We ran PBE on TaWTe8 (P422) and found that its lattice parameter along the a axis is 6.618 Å, its lattice constant c is 6.870 Å, its crystal density is 7.646 g/cm^3, its average nearest-neighbour interatomic distance is 2.848 Å, its shortest center-to-vertex distance in the Ta coordination polyhedron is 2.889 Å and its maximum first-shell bond length around tantalum is 2.889 Å.
When BaNi2GaSi (I4mm) is calculated with PBE, the lattice parameter along the a axis is 4.212 Å, the lattice constant c is 11.45 Å, the crystal density is 5.765 g/cm^3 and the average nearest-neighbour interatomic distance is 2.538 Å.
When Cd2SSe (P3m1, No. 156) ((0001) biaxial strain, ε = +1%) is calculated with PBEsol, the lattice parameter along the a axis is 4.257 Å, the lattice constant c is 20.48 Å, the crystal density is 5.207 g/cm^3, the average nearest-neighbour interatomic distance is 2.574 Å, the shortest center-to-vertex distance in the Cd coordination polyhedron is 2.530 Å and the maximum first-shell bond length around cadmium is 2.644 Å.
We ran PBE on VRb7PAs3 (Pmn21, No. 31) and found that its lattice parameter along the a axis is 10.55 Å, its cell parameter along the b axis is 9.615 Å and its lattice constant c is 8.643 Å.
When GeSiAs2O (Cc, No. 9) ((100) biaxial strain, ε = -3.6%) is calculated with PBEsol, the lattice parameter along the a axis is 10.63 Å, the cell parameter along the b axis is 6.114 Å, the lattice constant c is 5.877 Å, the crystal density is 4.635 g/cm^3, the average nearest-neighbour interatomic distance is 1.988 Å and the shortest center-to-vertex distance in the As coordination polyhedron is 2.376 Å.
We ran PBEsol on Sn3In2Au3Pd2 (P2/m, No. 10) and found that its lattice parameter along the a axis is 6.105 Å, its cell parameter along the b axis is 3.281 Å, its lattice constant c is 10.47 Å, its crystal density is 11.19 g/cm^3, its average nearest-neighbour interatomic distance is 2.778 Å and its cell angle beta (conventional cell) is 100.7 degrees.
When Ag2Li3F5 (Immm, No. 71) ((001) biaxial strain, ε = -0.8%) is calculated with PBEsol, the lattice parameter along the a axis is 2.850 Å, the cell parameter along the b axis is 4.363 Å, the lattice constant c is 16.67 Å, the crystal density is 5.313 g/cm^3, the average nearest-neighbour interatomic distance is 2.035 Å and the shortest center-to-vertex distance in the Ag coordination polyhedron is 2.293 Å.
When zincblende AlP (F-43m, No. 216) is calculated with PBE, the lattice parameter along the a axis is 5.505 Å, the crystal density is 2.307 g/cm^3, the average nearest-neighbour interatomic distance is 2.384 Å and the min. NN distance for Al is 2.384 Å. When AlP (F-43m) is measured, a = 5.46 Å (cubic) and the density is 2.36 g/cm³ (sphalerite, X-ray density).
We ran PBEsol on Al2KRbF8 (Cmmm, No. 65) and found that its lattice parameter along the a axis is 7.192 Å, its cell parameter along the b axis is 7.193 Å, its lattice constant c is 6.241 Å, its crystal density is 3.400 g/cm^3 and its average nearest-neighbour interatomic distance is 1.979 Å.
When GaN ((0001) biaxial strain, ε = +3%) is calculated with PBE, the lattice parameter along the a axis is 3.315 Å, the lattice constant c is 5.176 Å, the crystal density is 5.643 g/cm^3, the average nearest-neighbour interatomic distance is 1.982 Å, the shortest center-to-vertex distance in the Ga coordination polyhedron is 1.982 Å and the maximum first-shell bond length around gallium is 2.008 Å. Experimentally, unstrained GaN (hexagonal, P63mc) has a = 3.189, c = 5.182 Å (300 K). Experimentally, unstrained GaN (wurtzite, P63mc) has a density of 6.15 g/cm³.
We ran PBE on AgTa (Cmmm, No. 65) and found that its lattice parameter along the a axis is 3.195 Å, its cell parameter along the b axis is 4.501 Å, its lattice constant c is 4.967 Å, its crystal density is 13.43 g/cm^3 and its average nearest-neighbour interatomic distance is 2.760 Å.
When Zr3TiSi4 (Pm) (-3% uniaxial strain along [010]) is calculated with r2SCAN, the lattice parameter along the a axis is 5.272 Å, the cell parameter along the b axis is 3.641 Å, the lattice constant c is 6.992 Å, the crystal density is 5.368 g/cm^3, the average nearest-neighbour interatomic distance is 2.546 Å and the shortest center-to-vertex distance in the Si coordination polyhedron is 2.404 Å.